Crystal  Space group  System  Method  Remark  Result
isolated neutral Cl–Ca atom pair  -  lowest electronic state found, head-on collision, by centre-of-mass energy  scalar-relativistic r2SCAN  not checked against measurements  r<sub>min</sub>(E = 1000 eV) 0.4581 Å; r<sub>min</sub>(E = 3000 eV) 0.2972 Å
substitution of C<sub>2</sub>H<sub>4</sub>NO<sub>2</sub>⁻ for H<sub>2</sub>O in aqueous [La(H<sub>2</sub>O)<sub>9</sub>]³⁺ to form [La(C<sub>2</sub>H<sub>4</sub>NO<sub>2</sub>)(H<sub>2</sub>O)<sub>8</sub>]²⁺  -  ligand, in any protonation state: glycinate  LC-ωPBE-D3(BJ)/SMD//B3LYP-D4 with no outer waters  the same calculation in ωB97M-V/SMD missed its lab check; the method's mean absolute error on like measurements is 8.8 log units  base-10 logarithm of the binding constant K at 25 °C 5.3
palladium atom replacing platinum in a free-standing 1T-PtS<sub>2</sub> monolayer  -  -  HSE  -  charge state with the lowest formation energy at midgap E<sub>F</sub> 0.00 e; highest stable charge state 0.00 e; lowest thermodynamically stable charge state -1 e
niobium  Im-3m  H bound to a monovacancy, vacancies in equilibrium, under 1 bar of H2, if no compound forms  RPBE on rescaled r2SCAN geometries  not checked against measurements  log₁₀ solubility of H (H/host atomic ratio) at 100 °C -30.3; log₁₀ solubility of H (H/host atomic ratio) at 400 °C -17.8; log₁₀ solubility of H (H/host atomic ratio) at 800 °C -12.0
low-density non-crystalline InGaZnO<sub>4</sub> (mass density 5.53 g/cm³)  -  O atom (neighbours Ga at 2.12 Å (which has 5 O), In at 2.12 Å (6 O), In at 2.17 Å (5 O), In at 2.18 Å (4 O); 3.75 Å from the defect) at an O vacancy holding one H (charge 0; as H on metal; the missing O was bonded to 4 In; nearest metals In at 2.1 Å, In at 2.2 Å, In at 2.6 Å, In at 2.7 Å and Ga at 3.6 Å)  r²SCAN  not checked against measurements; a learned potential made the glass; this form is never the stable one in HSE06  isotropic ¹⁷O hyperfine constant a<sub>iso</sub> -35.5 MHz; principal value of A(¹⁷O) with the smallest magnitude -25.0 MHz; oxygen-17 principal hyperfine parameter A of intermediate magnitude -25.2 MHz; principal value of A(¹⁷O) with the largest magnitude -56.3 MHz
bare TiN(100) vs. a-SiO<sub>2</sub>, σ(OH) = 4.1 nm⁻²  -  initial uptake of RuO4 after the inhibitor trichloro(propyl)silane (100 Pa; a full layer wherever it stays), precursor at 10 Pa  transition-state theory on optB88-vdW//r2SCAN+rVV10 (no better than guessing on published processes)  r2SCAN+rVV10 missed its lab check on sticking probabilities; first steps on ideal surfaces, not a film's selectivity; one patch of a glass that a learned potential made; the limits are for a further step that takes 1 s or no time; the slab has a lower form; this approach missed its lab check on selectivity; uptake on TiN(100) may be too high  lower limit of lg(r_TiN(100)/r_SiO<sub>2</sub>) at 150 °C 10.1; lower limit of lg(r_TiN(100)/r_SiO<sub>2</sub>) at 250 °C 9.0; lower limit of lg(r_TiN(100)/r_SiO<sub>2</sub>) at 350 °C 8.2; upper end of the estimated range of log10 of the TiN(100)-to-SiO<sub>2</sub> uptake rate ratio at 150 °C 22.2; upper end of the estimated range of log10 of the TiN(100)-to-SiO<sub>2</sub> uptake rate ratio at 250 °C 21.1; upper end of the estimated range of log10 of the TiN(100)-to-SiO<sub>2</sub> uptake rate ratio at 350 °C 20.3
otherwise hydrogen-covered, 2×1-reconstructed (001) surface of silicon  -  reaction Si3H8(g) → Si3H7* + H* (dissociative adsorption) at the two atoms of one dimer (bare Si and bare Si), 2.36 nm² cell  r2SCAN+rVV10  its k-points omit Γ, so the gap may be too wide  calculated thin-slab E<sub>g</sub> including surface states prior to reaction 1.17 eV; calculated band gap E<sub>g</sub> of the thin slab with surface states at the transition-state geometry 1.61 eV; calculated energy gap of the thin slab including surface states with the products bound to the surface 1.97 eV
Si-F hydrolysis of Si(OSiH<sub>3</sub>)<sub>3</sub>-F (fluorinated SiO<sub>2</sub> cluster model, aqueous, H<sub>3</sub>PO<sub>4</sub>-assisted)  -  3 further explicit waters, etchant at 1 mol/L, associative path  ωB97M-V/C-PCM//B3LYP-D4  this method missed its lab check; the change with temperature is unreliable  per-bond log10 TST rate (rate in s⁻¹) for 1 M etchant at T = 80 °C -1.1; per-bond log10 TST rate (rate in s⁻¹) for 1 M etchant at T = 160 °C -0.6